Computed values

gas-phase reaction B(OEt)3 + NH3 → B(NH2)(OEt)2 + EtOH; PBE0-D3(BJ); magnitude of the imaginary frequency at the transition state: 1272 cm-1; d(N-H) of the breaking bond in the transition state: 1.335 Å; d(B-O) of the breaking bond in the transition state: 1.616 Å; r‡(O···H), forming: 1.180 Å; r‡(B···N), forming: 1.574 Å
beta-Ga2O3 in C2/m, Re on Ga's site, on the 4i site with 6 O neighbours at a mean 2.00 Å, with the pure elements as reservoirs; rev-vdW-DF2 with HSE06 band edges (remark: not checked against measurements); defect formation energy with E_F halfway between the VBM and CBM: 1.93 eV; stable charge state q at midgap E_F: 2 e
OH-terminated amorphous SiO₂ (4.1 OH nm⁻²), TaCl5 adsorbed on a full inhibitor layer of (dimethylamino)trimethylsilane (bound by SiMe3(NMe2) + H* → SiC3H9* + C2H7N; 2.8 per nm²), less one molecule per cell,, 1.45 nm² cell; HSE06-D3(BJ)//r2SCAN+rVV10 (remark: not checked against measurements; one patch of a glass that a learned potential made; the slab has a lower form); energy of molecular adsorption, with negative values meaning bound: -0.94 eV
NaCl-type LuBi, r2SCAN structure; HSE06 + Boltzmann transport with a constant mean free path (remark: the same calculation in r2SCAN missed its lab check; without dispersion, so weakly bound layers or chains may lie too far apart; the mean Hall coefficient's sign depends on the scattering that is assumed); low-field ordinary Hall constant at 295 K (positive if hole-like): -12.0 ×10⁻¹⁰ m³/C
sapphire (Al₂O₃), Oᵢ–C(Al) center, charge +1, C1 symmetry, atom: the defect's O, with 1 C and 1 O as neighbours; DFT (r2SCAN); Einstein wavenumber ν̃_E in the stiffest direction with the remaining atoms held fixed: 775 cm-1; ν̃_E (intermediate-stiffness axis, all other atoms fixed): 655 cm-1; lowest principal Einstein frequency of the atom with the rest of the lattice held fixed: 386 cm-1
the gas-phase dissociative ionization e⁻ + ScMe → Sc + CH3⁺ + 2 e⁻; ωB97M-V//ωB97X-D3(BJ) (remark: not checked against measurements; spin-contaminated); thermochemical threshold E_th(0 K): 12.00 eV
gaseous WCl2(NH2)4; PBE0-D3(BJ); r_min(W–Cl), centre to ligand: 2.358 Å; maximum centre–ligand W–Cl bond distance: 2.405 Å; r_min(W–N), centre to ligand: 1.935 Å; maximum centre–ligand W–N bond distance: 1.976 Å; IAO atomic charge at the W centre: 1.65 e; net Bader charge on the W center: 2.79 e
wurtzite BeO in No. 186, Sb(Be), charge +1, no free-carrier scattering, 1e20 defects/cm³, averaged over directions; PBEsol (partly with r2SCAN force constants) + T-matrix and Boltzmann transport (remark: the same calculation in r2SCAN missed its lab check on dopants that give free carriers; the defect's scattering is probably a little low); lattice thermal conductivity κ_L at 300 K including only the force-constant perturbation of the defect: 126 W/(m K)
amorphous InGaZnO₄ with a surface OH density of 6.9 nm⁻², surface Ga atom (bonded to 3 O, and to F of the adsorbate; 1.5 Å below the adsorbate-free surface's top heavy atom) beside reacted NF3 (split into FNO (with O from the slab, with no bond to the surface), F (on Ga and Zn) and F (on Ga)), coverage 0.86 per nm²; HSE06 ΔSCF on r2SCAN+rVV10 geometries (remark: its lab check passed, but had no case like this; one small patch, and a learned potential made the glass; the surface is metastable, as it has a lower form; other products may be lower); XPS chemical shift of Ga 2p3/2 from the substrate component: 0.82 eV
the reaction Mo(CH2CHCH2)(CO)2* → Mo(CO)2* + CH2CHCH2* on Mo(110); optB88-vdW//rev-vdW-DF2 (remark: this method puts whole depositions too far uphill); reaction energy relative to isolated adsorbed species, without coadsorbate interactions: -0.14 eV
Si(100)-(2×1):H (one H on each dimer atom) after adsorbing 3.4 HCl per nm², 1.18 nm² cell; HSE06//r2SCAN+rVV10 (remark: a rebuilt layer, which a real surface needn't reach; r2SCAN+rVV10 missed its lab check on level shifts); vacuum level shift relative to the unmodified surface, referenced to the electrostatic potential deep in the slab: 0.54 eV
aqueous reaction with reactants H₂O₂ and Si(GeH₃)₂(OSiH₃)₂ and products H₂O and Si(GeH₃)(OGeH₃)(OSiH₃)₂, undissociated molecules at 1 mol/L in pure water, no explicit solvent; ωB97M-V/SMD//B3LYP-D4 (remark: checked against only a few measurements); Gibbs free energy change for the reaction at 25 °C: -473.3 kJ/mol; electronic reaction energy ΔE: -490.5 kJ/mol
Ta in Im-3m, Ni migration by the interstitial mechanism; PBEsol on r2SCAN geometries (remark: not checked against measurements; activation energies built on it missed their lab check); 3D migration barrier: 0.07 eV
reaction (MeCp)* → cyclo[C(CH2)CHCHCHCH]* + H* on Ru(0001); r2SCAN+rVV10//rev-vdW-DF2 (remark: the same calculation in rev-vdW-DF2 missed its lab check); activation energy (E_a) relative to the adsorbed reactant state: 0.18 eV
gas-phase reaction Co(acnac)3 → Co(acnac)2 + acnac, acnac: 4-methylamino-3-penten-2-onato; a collision-limit estimate on PBE0-D3(BJ) (remark: not checked against measurements; the functionals disagree widely; a ground state's spin is unsure); common logarithm of an upper bound on the high-pressure-limit rate constant in s⁻¹ at 200 °C: 8.0; common logarithm of an upper bound on the high-pressure-limit rate constant in s⁻¹ at 300 °C: 10.7; common logarithm of an upper bound on the high-pressure-limit rate constant in s⁻¹ at 400 °C: 12.7
gaseous InMeI2, name: diiodo(methyl)indium; binary-encounter-Bethe (BEB) theory on Hartree-Fock orbitals with an ωB97M-V threshold (remark: not checked against measurements); total electron-impact ionization cross section at the peak: 17.0 Å²; electron impact energy at maximum σ_ion: 60 eV
SrTiO₃ (perovskite, 8 f.u. cell, 4 Ca in place of Sr), one quasi-random cell, stress-free; r2SCAN+rVV10 (remark: not checked against measurements; the perovskite cell's tilts and polarity may come from its cation order); energy of formation from the perovskites, 0.5 SrTiO₃ + 0.5 CaTiO₃: 61.6 meV per formula unit
the reaction SiI3OCH(CH2N(CH3)2)(CH3)* → dmap* + SiI3* on Ni/Si-terminated NiSi(111), dmap: 1-dimethylamino-2-propoxide; harmonic transition-state theory on r2SCAN+rVV10//rev-vdW-DF2 (remark: the same calculation in rev-vdW-DF2 missed its lab check on barriers; a lower path, on which other bonds change too, may exist; it probably has a faster way to split; only an estimate, as no saddle converged); log10(k_1/s⁻¹), forward step, T = 200 °C: -0.2; log10(k_1/s⁻¹), forward step, T = 300 °C: 2.0; log10(k_1/s⁻¹), forward step, T = 400 °C: 3.5; log10 of the reverse rate constant in s⁻¹ at 300 °C, per site at unit coverages: -9.4; log10 of the reactive uptake coefficient per gas-surface collision at T = 300 °C: -1.3
an isolated pair of neutral V and Rb atoms, lowest electronic state found, relative to the separate atoms; scalar-relativistic ωB97M-V (remark: not checked against measurements); pair interaction energy at an interatomic distance of 0.6 Å: 833.5 eV; pair interaction energy at an interatomic distance of 0.7 Å: 508.3 eV; pair interaction energy at an interatomic distance of 0.8 Å: 315.4 eV; pair interaction energy at an interatomic distance of 0.9 Å: 197.9 eV; pair interaction energy at an interatomic distance of 1 Å: 127.9 eV; pair interaction energy at an interatomic distance of 1.1 Å: 83.89 eV
an interstitial N2 molecule in amorphous In-Ga-Zn oxide (In:Ga:Zn = 3:1:2), at a site beside a void where it rests at charge 0 as an N2 molecule, with N bonded to Zn at 2.27 Å, and N bonded to no metal, Fermi level at the conduction band minimum, against N2 gas; DFT (r2SCAN) (remark: a learned potential made the glass; not checked against measurements; without dispersion; one site in one model); formation energy in charge state 0: 0.99 eV
clean Cu(111), ordered monolayer of the alkyne C12H5F17 (R-C≡CH → RCC* + ½ H2, R = 1H,1H,2H,2H-perfluorodecyl), 3.04 molecules per nm², 1 per cell; r2SCAN+rVV10 on rev-vdW-DF2 geometries (remark: not checked against measurements); energy change per molecule on reaction of the gas with the uncoated surface (negative if energy is released): -1.84 eV; work function Φ of the uncoated substrate: 4.94 eV
the gas-phase ion-pair formation e⁻ + InCl2(OCH2CF3) → InCl2⁻ + OCH2CF3⁺ (rearranged) + e⁻; ωB97M-V//ωB97X-D3(BJ) (remark: not checked against measurements); thermochemical threshold E_th(0 K): 7.62 eV
CF3CCHC(CF3)O adsorbed on Al-terminated θ-CuAl2(001); rev-vdW-DF2 (remark: this method missed its lab check; the surface itself rearranges; some starts fell apart, so it may be short-lived); ΔE_f [H₂O(g)/CH₄(g)/HF(g)/H₂(g) reference]: 7.12 eV
amorphous indium gallium zinc oxide with an atomic ratio of In:Ga:Zn = 1:1:4, H atom (neighbours Zn at 1.66 Å (which has 3 O), Zn at 1.77 Å (3 O); nearest O at 2.65 and 2.78 Å) at an O vacancy holding two H (charge 0; as two H on metals; the missing O was bonded to 4 Zn; nearest metals Zn at 1.9 Å, Zn at 2.0 Å, Zn at 2.1 Å, Zn at 2.1 Å and Zn at 3.7 Å); LAK on r2SCAN geometries (remark: such values missed their lab check, which had only other elements; a learned potential made the glass; includes a lasting rearrangement of the glass); ²H quadrupolar coupling constant (C_Q): 0.052 MHz; electric-field-gradient (EFG) asymmetry η: 0.48
EtOH adsorbed on amorphous Si2N2O with 1.7 NH2, 3.4 OH and 3.4 NH per nm², coverage 0.85 per nm², intact; rev-vdW-DF2//r2SCAN+rVV10 (remark: not checked against measurements; one small patch, and a learned potential made the glass; the surface is metastable, as it has a lower form); E_slab+ads − E_slab − E_ads,free: -0.91 eV
amorphous In-Ga-Zn oxide (In:Ga:Zn = 2:1:1), In atom (bonded to 5 O at 2.04 to 2.23 Å), defect-free, quenched sample 1; DFT (r2SCAN) (remark: such values missed their lab check, which had only other elements; a learned potential made the glass); ¹¹⁵In nuclear quadrupole coupling constant (C_Q): 172 MHz; electric-field-gradient (EFG) asymmetry η: 0.44
CH₂C(O)CHC(CH₂)O on the (111) surface of nickel; rev-vdW-DF2; net Bader charge of the adsorbate: -1.15 e; work-function difference between the surface with and without the adsorbate, one adsorbate per 0.85 nm²: -0.53 eV; highest harmonic vibrational frequency of the adsorbate: 3086 cm-1
gas-phase electron–SbH₂ collision process yielding the SbH⁺ fragment ion, a neutral H atom and 2 free electrons; r2SCAN-D4//ωB97X-D3(BJ) (remark: not checked against measurements); thermochemical threshold E_th(0 K): 11.44 eV
the gas-phase dissociation TaCl4(NSi2H6) → TaCl3(NSi2H6) + Cl; r2SCAN-D4//ωB97X-D3(BJ) (remark: not checked against measurements); BDE at 0 K: 3.99 eV
gas-phase dissociative ionization e⁻ + GePhCl3 → GePhCl2 + Cl⁺ + 2 e⁻; B2GP-PLYP-D3(BJ)//ωB97X-D3(BJ) (remark: not checked against measurements); thermochemical threshold E_th(0 K): 16.85 eV
gas-phase reaction CrBr3 → CrBr2 + Br; CCSD(T)//PBE0-D3(BJ) (remark: the program warned about an electronic state); ΔH_diss(298 K) of the bond: 186.9 kJ/mol
free-standing rock-salt (Fm-3m) MgO(210) slab with 11 cation layers, bare; r2SCAN+rVV10 (remark: not checked against measurements); avg. bond length (cation layer no. 1 from the surface, top/bottom avg.): 2.033 Å; avg. bond length (cation layer no. 2 from the surface, top/bottom avg.): 2.044 Å; avg. bond length (cation layer no. 3 from the surface, top/bottom avg.): 2.093 Å; avg. bond length (cation layer no. 4 from the surface, top/bottom avg.): 2.090 Å; avg. bond length (cation layer no. 5 from the surface, top/bottom avg.): 2.105 Å; avg. bond length (cation layer no. 6 from the surface, top/bottom avg.): 2.081 Å